DFT results

1. potassium lithium strontium chloride (K2LiSrCl5) in Cmc21: r2SCAN+rVV10 n-type DOS effective mass 1.3 mₑ, N_C (300 K) 3.8e+19 per cm³, energy offset of the second conduction band from the first 0.05 eV, valence-band hole effective mass 5.6 mₑ, DOS effective mass m*_DOS (holes) 6.0 mₑ, hole effective density of states (Nv) at 300 K 3.7e+20 per cm³
2. C2H7ClN4S in P21/c: r2SCAN+rVV10 n-type DOS effective mass 5.4 mₑ, N_C (300 K) 3.2e+20 per cm³, energy offset of the second conduction band from the first 0.00 eV, valence-band hole effective mass 4.6 mₑ, DOS effective mass m*_DOS (holes) 6.2 mₑ, hole effective density of states (Nv) at 300 K 3.9e+20 per cm³
3. C30H40S8 in P-1: r2SCAN+rVV10 n-type DOS effective mass 6.0 mₑ, N_C (300 K) 3.7e+20 per cm³, energy offset of the second conduction band from the first 1.36 eV, valence-band hole effective mass 4.2 mₑ, DOS effective mass m*_DOS (holes) 4.2 mₑ, hole effective density of states (Nv) at 300 K 2.2e+20 per cm³
4. HoAuSn intermetallic in F-43m: DFT (r2SCAN) n-type DOS effective mass 1.4 mₑ, N_C (300 K) 4.1e+19 per cm³, energy offset of the second conduction band from the first 2.15 eV, valence-band hole effective mass 0.34 mₑ, DOS effective mass m*_DOS (holes) 1.2 mₑ, hole effective density of states (Nv) at 300 K 3.4e+19 per cm³
5. magnesium iron scandium oxide (MgFeScO4) in Imma: r2SCAN+U n-type DOS effective mass 6.4 mₑ, N_C (300 K) 4.1e+20 per cm³, energy separation to the next conduction band of the same spin 0.05 eV, valence-band hole effective mass 2.8 mₑ, DOS effective mass m*_DOS (holes) 4.9 mₑ, hole effective density of states (Nv) at 300 K 2.7e+20 per cm³
6. lanthanum silver fluoride (LaAg6F12) in R-3: DFT (r2SCAN) n-type DOS effective mass 8.1 mₑ, N_C (300 K) 5.8e+20 per cm³, energy separation to the next conduction band of the same spin 0.00 eV, absolute energy difference between the majority- and minority-spin conduction band edges 2.31 eV, valence-band hole effective mass 3.9 mₑ, DOS effective mass m*_DOS (holes) 7.4 mₑ
7. NiTe4O12 in P1: r2SCAN+U n-type DOS effective mass 0.88 mₑ, N_C (300 K) 2.1e+19 per cm³, energy separation to the next conduction band of the same spin 1.77 eV, absolute energy difference between the majority- and minority-spin conduction band edges 0.02 eV, valence-band hole effective mass 1.7 mₑ, DOS effective mass m*_DOS (holes) 1.9 mₑ
8. Ag2TeS in P21: DFT (r2SCAN) n-type DOS effective mass 0.70 mₑ, N_C (300 K) 1.5e+19 per cm³, energy offset of the second conduction band from the first 0.00 eV, valence-band hole effective mass 0.68 mₑ, DOS effective mass m*_DOS (holes) 1.1 mₑ, hole effective density of states (Nv) at 300 K 3e+19 per cm³
9. C15H16BrNO5 in P-1: r2SCAN+rVV10 n-type DOS effective mass 16 mₑ, N_C (300 K) 1.7e+21 per cm³, energy offset of the second conduction band from the first 0.07 eV, valence-band hole effective mass 27 mₑ, DOS effective mass m*_DOS (holes) 9.5 mₑ, hole effective density of states (Nv) at 300 K 7.4e+20 per cm³
10. PtSi64 in P-43m: DFT (r2SCAN) n-type DOS effective mass 0.28 mₑ, N_C (300 K) 3.7e+18 per cm³, energy offset of the second conduction band from the first 0.40 eV, valence-band hole effective mass 0.43 mₑ, DOS effective mass m*_DOS (holes) 0.93 mₑ, hole effective density of states (Nv) at 300 K 2.3e+19 per cm³
11. C14H20O5 in P21: r2SCAN+rVV10 n-type DOS effective mass 5.1 mₑ, N_C (300 K) 2.9e+20 per cm³, energy offset of the second conduction band from the first 0.32 eV, valence-band hole effective mass 36 mₑ, DOS effective mass m*_DOS (holes) 18 mₑ, hole effective density of states (Nv) at 300 K 2e+21 per cm³
12. C4H4IN3 in Cmce: r2SCAN+rVV10 n-type DOS effective mass 2.7 mₑ, N_C (300 K) 1.1e+20 per cm³, energy offset of the second conduction band from the first 0.00 eV, valence-band hole effective mass 8.7 mₑ, DOS effective mass m*_DOS (holes) 13 mₑ, hole effective density of states (Nv) at 300 K 1.2e+21 per cm³
13. rubidium platinum oxide (Rb4PtO4) in C2/m: DFT (r2SCAN) n-type DOS effective mass 16 mₑ, N_C (300 K) 1.5e+21 per cm³, energy separation to the next conduction band of the same spin 0.16 eV, valence-band hole effective mass 19 mₑ, DOS effective mass m*_DOS (holes) 13 mₑ, hole effective density of states (Nv) at 300 K 1.1e+21 per cm³
14. TaMnCoAl intermetallic in F-43m: DFT (r2SCAN) n-type DOS effective mass 3.1 mₑ, N_C (300 K) 1.4e+20 per cm³, energy offset of the second conduction band from the first 0.14 eV, valence-band hole effective mass 0.95 mₑ, DOS effective mass m*_DOS (holes) 1.8 mₑ, hole effective density of states (Nv) at 300 K 6e+19 per cm³
15. sodium plutonium sulfide (Na5PuS5) in C2/m: DFT (r2SCAN) n-type DOS effective mass 26 mₑ, N_C (300 K) 3.3e+21 per cm³, energy separation to the next conduction band of the same spin 0.02 eV, valence-band hole effective mass 5.7 mₑ, DOS effective mass m*_DOS (holes) 10 mₑ, hole effective density of states (Nv) at 300 K 8.4e+20 per cm³
16. Ag2ZnSnS4 in I-42m: DFT (r2SCAN) n-type DOS effective mass 0.16 mₑ, N_C (300 K) 1.5e+18 per cm³, energy offset of the second conduction band from the first 2.12 eV, valence-band hole effective mass 0.91 mₑ, DOS effective mass m*_DOS (holes) 1.9 mₑ, hole effective density of states (Nv) at 300 K 6.3e+19 per cm³
17. SrLaCuSbO6 in Pc: DFT (r2SCAN) n-type DOS effective mass 17 mₑ, N_C (300 K) 1.7e+21 per cm³, energy separation to the next conduction band of the same spin 0.00 eV, valence-band hole effective mass 2.1 mₑ, DOS effective mass m*_DOS (holes) 2.1 mₑ, hole effective density of states (Nv) at 300 K 7.8e+19 per cm³
18. potassium scandium telluride (K3ScTe3) in C2/m: r2SCAN+rVV10 n-type DOS effective mass 3.7 mₑ, N_C (300 K) 1.8e+20 per cm³, energy offset of the second conduction band from the first 0.58 eV, valence-band hole effective mass 2.8 mₑ, DOS effective mass m*_DOS (holes) 3.9 mₑ, hole effective density of states (Nv) at 300 K 1.9e+20 per cm³
19. C22H15Cl2O6P in P1: r2SCAN+rVV10 n-type DOS effective mass 11 mₑ, N_C (300 K) 9.4e+20 per cm³, energy offset of the second conduction band from the first 0.11 eV, valence-band hole effective mass 7.8 mₑ, DOS effective mass m*_DOS (holes) 9.3 mₑ, hole effective density of states (Nv) at 300 K 7.1e+20 per cm³
20. rubidium lithium vanadium selenide (Rb2LiVSe4) in Fddd: r2SCAN+rVV10 n-type DOS effective mass 1.9 mₑ, N_C (300 K) 6.8e+19 per cm³, energy offset of the second conduction band from the first 0.03 eV, valence-band hole effective mass 1.6 mₑ, DOS effective mass m*_DOS (holes) 3.0 mₑ, hole effective density of states (Nv) at 300 K 1.3e+20 per cm³
21. Bi4HgSeS6 in C2/m: r2SCAN+rVV10 n-type DOS effective mass 0.32 mₑ, N_C (300 K) 4.6e+18 per cm³, energy offset of the second conduction band from the first 0.50 eV, valence-band hole effective mass 0.51 mₑ, DOS effective mass m*_DOS (holes) 0.89 mₑ, hole effective density of states (Nv) at 300 K 2.1e+19 per cm³
22. LiCa3SbO6 in R-3c: DFT (r2SCAN) n-type DOS effective mass 0.46 mₑ, N_C (300 K) 7.9e+18 per cm³, energy offset of the second conduction band from the first 1.19 eV, valence-band hole effective mass 3.4 mₑ, DOS effective mass m*_DOS (holes) 8.6 mₑ, hole effective density of states (Nv) at 300 K 6.4e+20 per cm³
23. rubidium technetium hydride (Rb3TcH8) in I-42m: DFT (r2SCAN) n-type DOS effective mass 1.8 mₑ, N_C (300 K) 6.1e+19 per cm³, energy offset of the second conduction band from the first 0.72 eV, valence-band hole effective mass 19 mₑ, DOS effective mass m*_DOS (holes) 24 mₑ, hole effective density of states (Nv) at 300 K 2.9e+21 per cm³
24. Ca2OBrF in C2/m: DFT (r2SCAN) n-type DOS effective mass 0.45 mₑ, N_C (300 K) 7.7e+18 per cm³, energy offset of the second conduction band from the first 1.56 eV, valence-band hole effective mass 8.9 mₑ, DOS effective mass m*_DOS (holes) 15 mₑ, hole effective density of states (Nv) at 300 K 1.5e+21 per cm³